Calculated properties

We ran HSE on C replacing O neighboring an O-site vacancy in alpha-quartz silicon(IV) oxide (M_tot = 1 μ_B at q = -1, M_tot = 0 μ_B at q = -2) (remark: such values missed their lab check) and found that its emission width at 0 K (hole capture at charge -2) is 0.73 eV.
When a vacancy of Sc in cubic Sc2O3 (space group Ia-3) (on the Sc site with 6 O neighbours at a mean 2.12 Å, net spin 1 μB at charge +2 and 0 μB at charge +1) is calculated with HSE (remark: the same atoms are lower as another defect; the spin is unsure; may be a broken-symmetry spin state; such values missed their lab check), the emission width at 0 K (electron capture at charge +2) is 0.61 eV.
When P on the Ga site in zinc-blende gallium monophosphide (space group F-43m) (M_tot = 0 μ_B at q = 0, M_tot = 1 μ_B at q = -1) is calculated with HSE (remark: such values missed their lab check), the emission width at 0 K (hole capture at charge -1) is 0.20 eV.
We ran HSE on F replacing N neighboring Mn replacing Ga in wurtzite gallium mononitride (space group P6_3mc) (M_tot = 4 μ_B at q = +2, M_tot = 5 μ_B at q = +1) (remark: such values missed their lab check) and found that its emission width at 0 K (electron capture at charge +2) is 0.48 eV.
We ran DD-r2SCAN on F replacing O neighboring the H interstitial in ordered Hf0.5Zr0.5O2 (space group Pc) (at an O site coordinated by 1 Hf and 2 Zr (mean distance 2.11 Å), magnetic moment 1 μB in charge state +1 and 0 μB in charge state 0, metastable configuration in charge state 0) (remark: one charge is never the lowest (negative U); the host also self-traps holes; such values missed their lab check) and found that its emission width at 0 K (hole capture at charge 0) is 0.49 eV.
We ran r²SCAN on Te replacing O in α-aluminum(III) oxide (space group R-3c) (M_tot = 0 μ_B at q = +4, M_tot = 1 μ_B at q = +3) (remark: it has rearranged away from the named sites; one charge is never the lowest (negative U); an unsure charge correction; such values missed their lab check) and found that its emission width at 0 K (electron capture at charge +4) is 0.66 eV and its emission width at 0 K (hole capture at charge +3) is 0.64 eV.
We ran HISS on Os replacing Ge in rutile germanium(IV) oxide (M_tot = 0 μ_B at q = +2, M_tot = 1 μ_B at q = +1) (remark: a lower electronic state was found; such values missed their lab check) and found that its emission width at 0 K (electron capture at charge +2) is 0.61 eV.
We ran HSE on the C interstitial in baddeleyite (zirconium(IV) oxide) (net spin moment: 1 μB for charge -3, 0 μB for charge -4, metastable defect configuration for charge -3) (remark: one charge is never the lowest (negative U); the same atoms are lower as another defect; the host also self-traps holes; such values missed their lab check) and found that its emission width at 0 K (hole capture at charge -4) is 0.43 eV.